Computed values

r2SCAN on HSE06 geometries gives a hydrogen interstitial adjacent to a substitutional boron impurity at the silicon site (Hᵢ–B_Si) in hafnon (hafnium orthosilicate) (charge -1, spin 1/2, about C1 symmetry, nucleus: Hf with 8 O at 2.10 to 2.35 Å, 3.41 Å from the atom with the most spin) (remark: this charge is never the stable one; the isotropic part lacks core polarization) an isotropic component of the ¹⁷⁷Hf hyperfine tensor of 27.0 MHz and an axial part (A∥ − A_iso)/2 of the ¹⁷⁷Hf hyperfine tensor of 1.11 MHz.

DD-PBE0 on HSE06 geometries gives a substitutional lanthanum impurity at the hafnium site adjacent to a substitutional carbon impurity at the oxygen site (La_Hf–C_O) in ordered Hf₀.₅Zr₀.₅O₂ (Pc) (polar orthorhombic phase, Hf and Zr in alternate (001) planes, charge 0, spin 1/2, on the O site with 2 Hf and 2 Zr at a mean 2.19 Å, about C1 symmetry, nucleus: Hf with 6 O at 2.00 to 2.30 Å and 1 C at 2.17 Å, 2.17 Å from the atom with the most spin) (remark: this charge is never the stable one; the isotropic part lacks core polarization) an isotropic component of the ¹⁷⁷Hf hyperfine tensor of 3.63 MHz and an axial part (A∥ − A_iso)/2 of the ¹⁷⁷Hf hyperfine tensor of 2.06 MHz.

DD-PBE0 on HSE06 geometries predicts that Fe on Ga's site next to Hf on Ga's site in beta-Ga2O3 (C2/m) (charge +1, spin 5/2, on the Ga site with 6 O at a mean 2.00 Å and the Ga site with 6 O at a mean 2.00 Å, about C1 symmetry, nucleus: Hf with 6 O at 2.01 to 2.15 Å, part of the defect, 3.13 Å from the atom with the most spin) (remark: hardly checked against measurements for such a metal; the isotropic part lacks core polarization) has an isotropic component of the ¹⁷⁷Hf hyperfine tensor of 1.43 MHz and an axial part (A∥ − A_iso)/2 of the ¹⁷⁷Hf hyperfine tensor of 0.11 MHz.

PBEsol on HSE06 geometries gives an oxygen vacancy adjacent to a substitutional zirconium impurity at the hafnium site (V_O–Zr_Hf) in monoclinic hafnia (charge -1, spin 1/2, on the O site with 4 Hf at a mean 2.20 Å, about C1 symmetry, nucleus: Hf with 6 O at 2.05 to 2.25 Å, 3.36 Å from the atom with the most spin) (remark: hardly checked against measurements for such a metal; the orbital term is left out, and may be large; the isotropic part lacks core polarization) an isotropic component of the ¹⁷⁷Hf hyperfine tensor of 29.1 MHz and an axial part (A∥ − A_iso)/2 of the ¹⁷⁷Hf hyperfine tensor of 3.46 MHz.

PBEsol on HSE06 geometries gives an oxygen vacancy adjacent to a substitutional hafnium impurity at the aluminum site (V_O–Hf_Al) in sapphire (aluminum oxide) (charge -2, spin 1/2, about C1 symmetry, nucleus: Hf with 5 O at 2.10 to 2.33 Å, part of the defect and with the most spin) (remark: hardly checked against measurements for such a metal; the orbital term is left out, and may be large; the isotropic part lacks core polarization) an isotropic component of the ¹⁷⁷Hf hyperfine tensor of -6.17 MHz and an axial part (A∥ − A_iso)/2 of the ¹⁷⁷Hf hyperfine tensor of -13.2 MHz.